optB88-vdW//rev-vdW-DF2 run on acac loss from adsorbed Ir(CH2CH)(C2H4)(acac), giving Ir(CH2CH)(C2H4)* + acac*, on Ir(100), acac: acetylacetonate (remark: the same calculation in rev-vdW-DF2 missed its lab check; the saddle has no imaginary mode on a rigid slab; the barrier may be too low, as DFT didn't follow the whole path) finished: energy barrier for the surface reaction from the adsorbed initial state = 0.67 eV
rev-vdW-DF2 run on reaction Ru(cod)(CO)3* → Ru(CO)3* + cod* on Ru(0001) precovered with 7.5 CO per nm², 1.59 nm² cell, cod: 1,5-cyclooctadiene (remark: this method missed its lab check on clean surfaces' barriers; a ligand is bound by another atom than usual; only an estimate, as no saddle converged) finished: energy barrier for the surface reaction from the adsorbed initial state = 2.55 eV
optB88-vdW//rev-vdW-DF2 run on CH3C(O)CHC(CH2)O(ads) → CH2C(O)CHC(CH2)O(ads) + H(ads) on the Rh(100) surface (remark: the same calculation in rev-vdW-DF2 missed its lab check) finished: energy barrier for the surface reaction from the adsorbed initial state = 0.34 eV
RPBE//rev-vdW-DF2 run on reaction MoCp(CO)2(NO)* → MoCp(CO)2* + NO* on Mo(321) precovered with 1.8 (Cp) per nm², slab cell with a surface area of 1.67 nm² (remark: an adsorbed state may be short-lived; the saddle has no imaginary mode on a rigid slab) finished: energy barrier for the surface reaction from the adsorbed initial state = 1.02 eV